V_O with added N near the a-SiO₂/a-InGaZnO₄ interface (in the amorphous InGaZnO₄, 1.3 Å away from interface 1) was studied in HSE06 (remark: one site in one model; the passivant doesn't stay bonded at the defect), where its q_IAO(N), charge state +4 equals 0.15 e and its largest atomic Hirshfeld spin population, on N, charge state +4 equals 0.61 μB.